compound & symmetry & system & method & remark & result \\
\hline
amorphous In-Ga oxide (In:Ga = 1:1) & - & Ga atom (neighbours O at 1.81, 1.84 and 1.92 Å; H at 1.60 Å; nearest metal Ga at 2.93 Å; 1.6 Å from the defect) at an O vacancy holding two H (charge 0; as two H on metals; the missing O was bonded to 1 In and 2 Ga; nearest metals Ga at 1.8 Å, In at 2.1 Å, Ga at 2.9 Å, Ga at 3.0 Å and Ga at 3.3 Å) & r2SCAN & such values missed their lab check; a learned potential made the glass; includes a lasting rearrangement of the glass & ⁷¹Ga quadrupolar coupling constant C_Q -17.9 MHz; electric field gradient asymmetry parameter 0.71 \\
ZnGaInO4 & No. 10 & Zn vacancy defect, Ga and Zn ordered in rows, charge -1, spin 1/2, about Cs symmetry, nucleus: Ga with 5 O at 1.85 to 2.18 Å, 4.46 Å from the atom with the most spin, mean of 2 alike & HSE06 & this charge is never the stable one & e²qQ/h for ⁶⁹Ga 15.2 MHz; asymmetry parameter η 0.22; Voronoi atomic spin population ρ 0.000 electrons \\
first transition state in the aqueous oxidation of the Si-H bond of Si(GeH3)F2-H (a cluster model of SiGe) by H2O2 & - & 3 further explicit waters, etchant at 1 mol/L, multistep oxidation; at this point: Si-O forms and H transfer & B3LYP-D4/C-PCM & - & distance between the central Si and the leaving H 1.482 Å; modulus of the imaginary frequency ωi 398 cm⁻¹; forming Si–O bond distance 1.936 Å; angle θ between the incipient bond and the bond to the leaving group (LG) 80 degrees \\
polar orthorhombic (Pca21) ZrO2 with La on 6.25% of the cation sites and Nb on 6.25% of the cation sites & - & (001) film at -2% biaxial strain, one quasi-random Zr28La2Nb2O64 cell & r2SCAN & not checked against measurements & tr(ε^S)/3 (static, relative) 27.0; εzz^S (static, z along the film normal) 30.8; average high-frequency dielectric constant ε∞ 5.12; static k value along the long a-axis at fixed strain 22.3; strain-clamped static dielectric constant εbb 27.9; low-frequency dielectric constant along [001], the polar axis, at constant strain 30.8 \\
H–Si(100)(2×1) with one Si–H bond per dimer atom & - & surface Si atom (bonded to H and 3 Si, and to B of the adsorbate; 0.1 Å below the adsorbate-free surface's top heavy atom) beside intact adsorbed BH3, at a coverage of 0.85/nm² & PBEsol ΔSCF on r2SCAN+rVV10 geometries & its lab check passed, but had no case like this & Si 2p3/2 XPS peak position on a binding-energy scale zeroed at the adsorbate-free surface's vacuum level and calibrated with one measured line 104.87 eV; Si 2p3/2 chemical shift referenced to the substrate's own Si 2p3/2 line 0.88 eV \\
HCl(ads) on Cl-precovered Mo(110) with an Cl areal density of 8.0 × 10^14 cm⁻² & - & slab cell with a surface area of 1.12 nm² & optB88-vdW//rev-vdW-DF2 & the same calculation in rev-vdW-DF2 missed its lab check on clean surfaces; an adsorbed state may be short-lived; it binds differently on the clean surface & weakening of adsorption relative to the clean surface (positive if weaker) 0.14 eV \\
InGaZnO4 (space group R3m) doped with 3.1×10²¹ cm⁻³ Sb on 25% of the Ga sites & - & Ga and Zn ordered into separate layers, periodic impurities in the neutral charge state, lattice vectors from r2SCAN before doping, SOC off & TASK on r2SCAN geometries & not checked against measurements; the conduction band edge is ill-defined & ΔE of the lowest split CBM level (doped minus undoped) -1.768 eV; spectral weight of the lowest level formed by splitting of the conduction band edge Ec 53 %; doping-induced shift of the second-lowest level of the split conduction band edge 1.061 eV; spectral weight of the first excited sublevel of the split conduction band minimum (CBM) 44 % \\
wurtzite GaN with Mg on 4.17% of the cation sites and Ge on 4.17% of the cation sites & - & stress-free, one quasi-random Ga44Mg2Ge2N48 cell & LDA & not checked against measurements & a lattice parameter 3.157 Å; lattice constant c 5.144 Å \\
α-cristobalite SiO2(101) (4.9 single silanols/nm²) & - & ordered monolayer of the silanetriol C11H24O3Si (O-H* + R-Si(OH)3 → O-Si(OH)2R* + H2O, R = undec-10-enyl), areal density 2.45 nm⁻², 1-molecule supercell & rev-vdW-DF2 & not checked against measurements; the silanes aren't cross-linked & grafting energy per molecule from the vapour onto the ungrafted surface (favourable when negative) -1.56 eV; energy change per unit area on reaction of the gas with the uncoated surface (negative if energy is released) -3.8 eV/nm² \\
gas-phase reaction InH2(tBu) → InH3 + Me2C=CH2 & - & - & r2SCAN-D4//PBE0-D3(BJ) & not checked against measurements & one-step enthalpy of the transition state relative to the reactants at 298 K 131.5 kJ/mol \\
α-Si3N4 & - & interstitial Ti atom & HSE06 & this charge state isn't settled & distance between Ti and its nearest neighbor N in the +3 charge state 2.21 Å; distance between Ti and its nearest neighbor N in the +2 charge state 2.37 Å; distance between Ti and its nearest neighbor N in the +1 charge state 2.40 Å; distance between Ti and its nearest neighbor N in the 0 charge state 2.38 Å; distance between Ti and its nearest neighbor N in the -3 charge state 2.20 Å \\
initially bare wurtzite ZnO(10-10), after replacing 3.0 O per nm² by 2 Br each & - & reaction O(surface) + Br2(g) → 2 Br(surface) + 1/2 O2(g), 1.34 nm² cell & RPBE//r2SCAN+rVV10 & not checked against measurements; a rebuilt layer, which a real surface needn't reach & mean energy of reaction for building up this coverage from zero -0.59 eV \\